- hexagonal diamond Sn (No. 194), (0001) face, 11.3 Å film, hydrogen-capped: PBE+D3(BJ) (remark: doubtful: it includes the strain energy of another functional's geometry) surface energy relative to the bulk and H2 molecules 0.491 J/m²